{"formula": "gaseous GeMe3(OCH2CF3)", "case": "name: trimethyl(2,2,2-trifluoroethoxy)germane", "xc": "G0W0@ωB97X-D3(BJ)//ωB97X-D3(BJ)", "remark": "not checked against measurements", "binding energy of the occupied level numbered 16 from the HOMO, degenerate sets counted once [eV]": 20.1, "binding energy of the occupied level numbered 17 from the HOMO, degenerate sets counted once [eV]": 22.1, "binding energy of the occupied level numbered 18 from the HOMO, degenerate sets counted once [eV]": 22.4, "binding energy of the occupied level numbered 19 from the HOMO, degenerate sets counted once [eV]": 23.3, "binding energy of the occupied level numbered 20 from the HOMO, degenerate sets counted once [eV]": 24.6, "binding energy of the occupied level numbered 21 from the HOMO, degenerate sets counted once [eV]": 31.0}